Computed values

Within TASK on r2SCAN+rVV10 geometries, a RuAl(110)/FE-Hf0.5Zr0.5O2(001) (Pca2_1)/RuAl(110) junction at zero bias (short circuit) (thickness 8 cation planes, ordered alloy, CsCl-structured RuAl at the film's in-plane lattice, abrupt single-domain model, polarization from the cubic fluorite reference, 1/2 N per outermost cation added at the top interface, P pointing down, away from the top interface) (remark: not checked against measurements) is found to have an n-type Schottky barrier shift at the top interface with respect to the stoichiometric case of 0.12 eV.
Rh(CH3O)Cl2 + CH3OH → Rh(CH3O)2Cl + HCl (gas-phase protonolysis) was studied in collision-limit rate theory on ωB97M-V//ωB97X-D3(BJ) (remark: this method missed its lab check on rates; no saddle was found, and the real rate may be far lower), where its common logarithm of an upper bound on the second-order rate coefficient in cm³ molecule⁻¹ s⁻¹ at 100 °C in the infinite-pressure limit equals -14.6, its common logarithm of an upper bound on the second-order rate coefficient in cm³ molecule⁻¹ s⁻¹ at 200 °C in the infinite-pressure limit equals -13.7, its common logarithm of an upper bound on the second-order rate coefficient in cm³ molecule⁻¹ s⁻¹ at 300 °C in the infinite-pressure limit equals -13.1 and its common logarithm of an upper bound on the second-order rate coefficient in cm³ molecule⁻¹ s⁻¹ at 400 °C in the infinite-pressure limit equals -12.7.
Within DFT-r2SCAN, an O atom (bonded to 2 In and 2 Zn; 3.53 Å from the defect) at an O vacancy with one H 2.7 Å away (charge -1; as H on metal; the missing O was bonded to 1 Ga and 2 Zn; the metals nearest to the vacant site are Ga at 1.4 Å, Zn at 1.8 Å, Ga at 2.9 Å, Zn at 3.4 Å and Ga at 3.7 Å) in a-InGaZnO4 at a low density of 5.53 g/cm³ (remark: such values missed their lab check; a learned potential made the glass; metals trap two of the electrons, and in HSE06 such forms are almost never as stable as charge +1) is found to have a ¹⁷O quadrupolar coupling constant C_Q of -3.35 MHz and a η (EFG) of 0.65.
Within r2SCAN+rVV10, an Al atom (in C2H6Al; bonded to 2 C, and to Br of the surface) of reacted AlMe3 (split into C2H6AlBr (with Br from the slab, with no bond to the surface) and CH3 (on Si)) on 2×1-reconstructed Si(100) slab with both atoms of every dimer singly Br-terminated (surface concentration Γ = 0.85 nm⁻²) (remark: other products may be lower) is found to have an aluminum–carbon bond length of 1.94 angstrom, an Al–Br bond length to the surface of 2.28 angstrom and a vertical position with respect to the top non-H surface atom prior to adsorption of 2.8 angstrom.
polar orthorhombic (Pca21) ZrO2 with Zn on 3.12% of the cation sites and compensating vacancies on 1.56% of the O sites ((001) film at -2% biaxial strain, one quasi-random Zr31ZnO63 cell, uniform polarization reversal with oxygen crossing the cation planes, through Pbcm) was studied in r2SCAN+rVV10, where its average anion displacement relative to the cations equals 0.685 angstrom and its effective anion charge averaged over the switching path equals -1.94 e.
SiMe2(NMe2)2 adsorbed on hydroxylated monoclinic HfO2(001), with 7.6 bridging OH per nm² (molecularly adsorbed at 0.95 per nm²) was studied in HSE06-D3//r2SCAN+rVV10 (remark: not checked against measurements), where its adsorption energy, negative when adsorption is favourable equals -1.17 eV.
Co(iPr-amd)2 adsorbed on Co/Si-terminated CoSi(100) precovered with 0.6 iPr-amd per nm² (1.56 nm² cell, iPr-amd: N,N'-diisopropylacetamidinate) was studied in r2SCAN+rVV10//rev-vdW-DF2 (remark: the same calculation in rev-vdW-DF2 missed its lab check on clean surfaces; the energy of spin polarization is rev-vdW-DF2's; an adsorbed state may be short-lived; close to its periodic image, so may depend on the cell's size; the slab's lower magnetic state isn't used; may be off by tenths of an eV, from the treatment of spin; may be bound too weakly, as this method favours another spin), where its ΔΔE_ads vs. clean surface (positive = weaker binding) equals 1.52 eV.
the Si-Si bond oxidation of Si(OH)3-Si(SiH3)2GeH3 (SiGe cluster model) by peracetic acid in aqueous solution (stepwise oxidation mechanism, 3 additional explicit waters, etchant concentration 1 mol/L) was studied in ωB97M-V/C-PCM//B3LYP-D4 (remark: this method missed its lab check), where its ΔG‡(25 °C, largest rise from reactants or any earlier minimum) equals 78.2 kJ mol⁻¹ and its base-10 logarithm of the per-bond Eyring rate in s⁻¹ at 25 °C and an etchant concentration of 1 mol L⁻¹ equals -0.9.
Within DFT-r2SCAN, V_Si near the nitrided SiO2/4H-SiC interface on the polar faces (1.3 Å into the 4H-SiC from interface 2, the C face, (000-1), of 4H-SiC against nitrided SiO2, at a site bonded to 2 C + 2 N) (remark: one site in one model; the defect moves or rebonds away from this site; includes a wider rearrangement of the stack; not converged with the cell's size; the same calculation in HSE06 missed its lab check) is found to have a defect level (+2/0) above EV of 4H-SiC of 1.10 eV.
Within rev-vdW-DF2, Ir(cyclo[C(CH2)CHCHCHCH])(chd)* → Ir(chd)* + cyclo[C(CH2)CHCHCHCH]* on Ir(100) (chd: 1,3-cyclohexadiene) (remark: the barrier may be far too high, as the path may not begin at the reactant's lowest pose) is found to have an Ir-C separation at the saddle point for the dissociating bond of 2.81 angstrom, an abs(ν_imag) at the TS, rigid slab of 62 cm^-1, a net charge on the adsorbate at the saddle point (Bader partitioning) of -0.23 e and a zero-point energy correction to the forward activation energy of -0.01 eV.
Ga-vacancy defect near the interface of a pseudomorphically strained Al0.25Ga0.75N epilayer on GaN(0001) (1.6 Å into the GaN from interface 2, the N face, (000-1), of GaN against Al0.25Ga0.75N, at a site bonded to 4 N, Fermi level at the VBM of GaN, against α-Ga) was studied in HISS (remark: one site in one model; a broken-symmetry spin state; a hybrid's energy for a metal is a doubtful reference; not checked against measurements), where its defect formation energy in charge state +1 equals 6.73 eV.
The band of the Si-O stretch of O bonded to Hf and Si (mixed with the Hf-O stretch of O bonded to Hf and Si; motion of the slab's own bonds; one mode per cell) at the reacting site after the step O-HfCl3* + HCOOH → O-HfCl2(O2CH)* + HCl (earlier: HfCl4 binds at O-H and loses Cl as HCl) on SiO2(101) (α-cristobalite, 4.9 single silanols/nm²) (supercell cross-section 1.6 nm²) was studied in r2SCAN+rVV10 (remark: not checked against measurements; the product may have lower forms), where its infrared intensity I⊥ (per cell, field perpendicular to the surface plane) equals 390 km/mol.
Within DFT-HSE06, Be_i in theta-Al2O3 (in the lowest-lying minimum on its diffusion path) (remark: a rival form or path lies close; not checked against measurements) is found to have a lowest principal value of the elastic dipole tensor for q = +2, EF = E_VBM (positive = expansive) of -0.7 eV, a second-largest principal value of the elastic dipole tensor Pij at q = +2 with the Fermi level at the valence band edge (positive sign for expansion) of 6.0 eV and a most positive principal value of the elastic dipole tensor for charge state +2, Fermi level pinned at the VBM (positive for an expansive defect) of 13.1 eV.
Within binary-encounter-Bethe (BEB) theory on G0W0 levels//ωB97X-D3(BJ), gaseous RhH3 (name: rhodium trihydride) (remark: not checked against measurements) is found to have a 10 eV total electron ionisation (EI) cross-section of 0.173 Å², a 12 eV total electron ionisation (EI) cross-section of 0.741 Å², a 15 eV total electron ionisation (EI) cross-section of 2.23 Å², a 20 eV total electron ionisation (EI) cross-section of 4.26 Å², a 30 eV total electron ionisation (EI) cross-section of 6.60 Å² and a 50 eV total electron ionisation (EI) cross-section of 8.20 Å².
Within DFT-HSE06, polar orthorhombic HfO2 (space group Pca2_1) with 3.12% of the cations replaced by Sr and 3.12% by W (zero stress, one Hf30SrWO64 special quasirandom structure (SQS)) (remark: not checked against measurements) is found to have a bulk modulus (Voigt–Reuss–Hill average) of 192 GPa and a shear modulus G (VRH) of 108 GPa.
Ge on Ni's site in amorphous Ni60Nb40 (mean over sites) was studied in RPBE on r2SCAN geometries (remark: not checked against measurements; a learned potential made the glass; only 2 sites gave a value; sites were chosen for an easy hop of the host's atom), where its attractive interaction energy with a neighbouring Ni vacancy (negative if repulsive) equals 0.20 eV and its migration energy for exchange with a neighbouring Ni vacancy equals 0.13 eV.
A Ga_As-N_As pair in zinc-blende GaAs (F-43m) (charge 0, Cs symmetry, local vibrational mode: the 3rd highest of 3) was studied in HSE06 at r2SCAN's lattice (remark: the ground state's spin is unsure; another spin is lower in r2SCAN), where its harmonic wavenumber for a supercell of 64 lattice sites with single-k-point sampling equals 466 cm^-1.
Within HSE06 on r2SCAN geometries, an O atom (bonded to 4 Ga; to 3 Ga without the defect; 3.55 Å from the defect) at interstitial H (charge -1; as a hydroxyl; nearest metals Ga at 2.4 Å, Ga at 2.6 Å, Ga at 2.7 Å, Ga at 2.7 Å and Ga at 2.8 Å) in amorphous In-Ga-O with In:Ga = 1:5 (remark: such values missed their lab check; a learned potential made the glass; metals trap two of the electrons, and in HSE06 such forms are almost never as stable as charge +1) is found to have a ¹⁷O quadrupolar coupling constant C_Q of -2.76 MHz.
Si-Si bond cleavage in SiH(OSiH3)2-SiH3 (a cluster model of the native oxide on silicon) by NH2O⁻ in aqueous solution (1 M etchant, 3 more waters treated explicitly, associative channel) was studied in r2SCAN-D4/SMD//B3LYP-D4 (remark: this method missed its lab check; the change with temperature is unreliable), where its base-10 logarithm of the per-bond Eyring rate in s⁻¹ at 80 °C and an etchant concentration of 1 mol L⁻¹ equals 7.3.
Within r2SCAN on HSE06 geometries, a Li_Al-Ti_Al pair in wurtzite AlN (P63mc) (charge +1, spin 1, about C1 symmetry, nucleus: N with 3 Al at 1.89 to 1.92 Å and 1 Li at 2.16 Å, with the most spin) (remark: the ground state is unsure) is found to have a ¹⁴N quadrupole coupling constant e²qQ/h of 5.17 MHz and an integrated spin magnetization in the atom's Voronoi volume of 0.697 electrons.
Within DFT-r2SCAN, an O atom (bonded to 2 In and 1 Zn at 1.95 to 2.15 Å) in amorphous In-Zn-O with In:Zn = 5:1 (quenched, defect-free, sample ID 7) (remark: such values missed their lab check; a learned potential made the glass) is found to have a ¹⁷O quadrupolar coupling constant C_Q of -3.31 MHz and a η (EFG) of 0.62.
Within DFT-HSE06, an O vacancy holding one H (charge 0; as H on metal; the missing O was bonded to 3 Ga; nearest metals Ga at 1.7 Å, Ga at 2.0 Å, Ga at 2.0 Å, Zn at 3.5 Å and Ga at 3.5 Å) in amorphous Ga-Zn oxide (Ga:Zn = 2:1) (remark: not checked against measurements; a learned potential made the glass) is found to have an energy above the average of the two neighbouring charge states (positive values indicate a form that is never stable) of 0.86 eV.
An ordered monolayer of the phosphonic acid C6H7O3P (R-PO(OH)2 → RPO3* + H2, R = phenyl) on bare Au(111) substrate (Γ = 3.92 molecules nm⁻², 2/cell) was studied in rev-vdW-DF2 (remark: this kind of calculation missed its lab check; without the herringbone reconstruction), where its height of the monolayer's topmost atom above that of the uncoated surface, excluding hydrogen atoms equals 7.1 angstrom.
aqueous [Ru(C3H4N2)2(H2O)4]²⁺ (octahedral, singlet, ligand bound by 2 ring N, protonated at ring N ×2; ligand, in any protonation state: imidazole) was studied in B3LYP-D4/C-PCM with 12 explicit outer waters, where its average distance from ruthenium to the nitrogen donor in the ligand's ring equals 2.036 angstrom, its average Ru–OH₂ bond length equals 2.176 angstrom, its number of H-bonds donated by the solute to the outer waters equals 9 and its total number of HBs accepted from the outer solvating waters equals 3.
Within ωB97M-V/C-PCM//B3LYP-D4, the aqueous oxidation of the Si-Si bond of Si(SiH3)3-SiH3 (a cluster model of silicon) by H2O2 with F⁻ (3 further explicit waters, etchant at 1 mol/L, its parts already together, an alternative to the lowest path found, multistep oxidation) (remark: this method missed its lab check) is found to have a ΔG‡(25 °C, largest rise from reactants or any earlier minimum) of 97.2 kJ mol⁻¹.
Within DFT-r2SCAN, an O atom (bonded to 4 Zn; 2.70 Å from the defect) at an O vacancy holding one H (charge -1; as H on metal; the missing O was bonded to 1 In and 3 Zn; nearest metals Zn at 1.8 Å, Zn at 2.0 Å, Zn at 2.2 Å, In at 2.7 Å and Zn at 3.0 Å) in amorphous In-Zn-O with In:Zn = 1:5 (remark: not checked against measurements; a learned potential made the glass; it may ionize in a larger cell; metals trap two of the electrons, and in HSE06 such forms are almost never as stable as charge +1; includes a lasting rearrangement of the glass; without the cell's charged background, about 0.2 eV higher per unit of positive charge; with the core hole its sign may differ) is found to have an O 1s BE shift (initial state only) vs. mean O BE of the defect-free film of -0.14 eV and an O 1s binding energy shift without final-state effects, relative to the same atom in the absence of the defect of 0.05 eV.
Within RPBE//rev-vdW-DF2, SiH3CH3* on TaSi2(10-12) (Si-terminated) with 7.9 Br per nm² pre-adsorbed (cell cross-section 1.53 nm^2) (remark: the same calculation in rev-vdW-DF2 missed its lab check on clean surfaces; the surface itself rearranges; an adsorbed state may be short-lived; the layer has a lower arrangement that the search missed; may include a further rebuilding of the surface) is found to have a surface binding energy of the adsorbate, Eb (negative if bound) of 0.13 eV.
CF2 adsorbed on TiN(111) terminated by a complete F layer on the sites of the next N layer (molecularly adsorbed at 1.08 per nm²) was studied in vdW-DF2 (remark: not checked against measurements; an idealized termination; a bond of the surface opens), where its adsorption energy, negative when adsorption is favourable equals 0.04 eV.
Within rev-vdW-DF2, adsorbed SiI2N(CH3)2 on Si-terminated Mo5Si3(110) (remark: some starts fell apart, so it may be short-lived) is found to have a minimum bond length from adsorbed-species nitrogen to surface molybdenum of 2.48 angstrom, a minimum bond length from adsorbed-species silicon to surface molybdenum of 2.45 angstrom, a maximum C-N bond length within the adsorbate of 1.49 angstrom, a N–Si bond length in the adsorbate of 1.83 angstrom and a maximum Si-I bond length within the adsorbate of 2.61 angstrom.
Within LDA on r2SCAN+rVV10 geometries, a free-standing (10-10) film of 10 cation layers cut from α (corundum, R-3c) Ga2O3 (indexed on a 5.0 × 5.0 × 13.4 Å cell, with 3 HF taken up on each face per 67 Å² cell) (remark: not checked against measurements; sensitive to the arrangement of H) is found to have an absolute difference in E_vac between the top and bottom surfaces of 0.00 eV.
Within rev-vdW-DF2, the surface reaction HCOOH(ads) → CHOH(ads) + O(ads) on Cp-covered Ru(0001) (1.9 Cp nm⁻²) (cell cross-section 1.59 nm^2) is found to have an O-C separation at the saddle point for the dissociating bond of 1.86 angstrom, an abs(ν_imag) at the TS, rigid slab of 238 cm^-1, a net charge on the adsorbate at the saddle point (Bader partitioning) of -0.75 e and a zero-point energy correction to the forward activation energy of -0.02 eV.
An In atom (bonded to 5 O; to 6 O without the defect; 3.45 Å from the defect) at interstitial H (charge -1; as a hydroxyl; nearest metals Zn at 2.5 Å, In at 2.8 Å, In at 3.0 Å, In at 3.1 Å and Zn at 3.2 Å) in a-In–Ga–Zn–O with cation ratio In:Ga:Zn = 2:1:2 was studied in DFT-r2SCAN (remark: such values missed their lab check, which had only other elements; a learned potential made the glass; metals trap two of the electrons, and in HSE06 such forms are almost never as stable as charge +1), where its ¹¹⁵In C_Q equals 164 MHz and its η (EFG) equals 0.59.